Calculated properties

Ti2GeSi3 [C2], (100) surface, 6.4 Å film by GGA-PBE -> surface energy γ 1.72 J/m2
ScBC [P63/mmc], (11-20) surface, 7.3 Å film by r²SCAN -> surface energy γ 2.21 J/m2
PtNiSi₂ [Pmn2₁, No. 31], (100) slab, 3.5 Å film by PET-OMat-S (machine-learned potential) -> surface energy γ 1.44 J/m2
InBP₂ [P3m1, No. 156], (112̄0) slab, 5.4 Å film by GGA-PBEsol -> surface energy γ 0.34 J/m2
Heusler MnCo2Sb [Fm-3m], (110) surface, 4.2 Å film by GGA-PBEsol -> surface energy γ 1.67 J/m2
Nb₃Sn [Pm3̄m, No. 221], (111) slab, 4.8 Å film by WC (remark: doubtful: it includes the strain energy of another functional's geometry) -> surface energy γ 1.76 J/m2
NiAl [R-3m], (11-20) surface, 4.1 Å film by PET-OMat-S (machine-learned potential) -> surface energy γ 1.67 J/m2
Ag, (111) slab, 21.1 Å film by PET-OMAD-S (machine-learned potential) -> surface energy γ 0.99 J/m2; vs expt.: Ag (Fm-3m): mean surface energy 1.14 J/m² (crystal-vapor)
Ni₃Sn₄ [C2/m, No. 12], (001) slab, 15.3 Å film by PW91 (remark: doubtful: it includes the strain energy of another functional's geometry) -> surface energy γ 1.00 J/m2
alpha-Ga, (010) slab, 15.5 Å film by PBE+rVV10L (remark: doubtful: it includes the strain energy of another functional's geometry) -> surface energy γ 1.04 J/m2; vs expt.: Ga (Cmce): mean surface energy 0.767 J/m² (283 to 293 K)
B2 MgAg, (110) slab, 9.3 Å film by PET-MAD-S 1.6 (machine-learned potential) -> surface energy γ 0.97 J/m2
VRuN [I4̄m2, No. 119], (100) slab, 8.1 Å film by r²SCAN (remark: doubtful: it includes the strain energy of another functional's geometry) -> surface energy γ 1.62 J/m2
GaAl₄As₅ [Cm, No. 8], (010) slab, 6.0 Å film by r²SCAN -> surface energy γ 0.88 J/m2
CsKSnCl₆ [F4̄3m, No. 216], (110) slab, 14.9 Å film by PET-OMAD-S (machine-learned potential) -> surface energy γ 0.06 J/m2
ScNbO₄ [Pmn2₁, No. 31], (100) slab, 8.5 Å film by PET-OMAD-S+D3(BJ) (machine-learned potential) -> surface energy γ 1.53 J/m2
ReRu₃ [P6₃/mmc, No. 194], (0001) slab, 8.7 Å film by RPBE (remark: doubtful: it includes the strain energy of another functional's geometry) -> surface energy γ 2.70 J/m2
FeAlF₅ [Immm, No. 71], (100) slab, 3.6 Å film by PET-OMat-S (machine-learned potential) -> surface energy γ 0.46 J/m2
Y₂ScInN₄ [I4̄m2, No. 119], (100) slab, 9.6 Å film by MACE-MPA-0 (machine-learned potential) -> surface energy γ 0.90 J/m2
CuPt-type InGaP₂, (112̄0) slab, 8.0 Å film by GGA-PBE (remark: doubtful: it includes the strain energy of another functional's geometry) -> surface energy γ 0.59 J/m2
InCu₃O₂ [R3̄m, No. 166], (0001) slab, 16.2 Å film by PBEsol+D3(BJ) (remark: doubtful: it includes the strain energy of another functional's geometry) -> surface energy γ 0.46 J/m2
MnCu₅ [P2/m, No. 10], (001) slab, 12.7 Å film by GGA-PBEsol (remark: doubtful: it includes the strain energy of another functional's geometry) -> surface energy γ 1.90 J/m2
Ag₂LiCl₂Br [P3m1, No. 156], (112̄0) slab, 5.8 Å film by LAK (remark: doubtful: it includes the strain energy of another functional's geometry) -> surface energy γ 0.30 J/m2
Cd₃Zn₃TeS₂Se₃ [P31m, No. 157], (101̄0) slab, 18.9 Å film by Stillinger-Weber (force field) -> surface energy γ 0.86 J/m2
TaN [P6̄m2, No. 187], (112̄0) slab, 8.7 Å film by LDA (VWN) (remark: doubtful: it includes the strain energy of another functional's geometry) -> surface energy γ 3.66 J/m2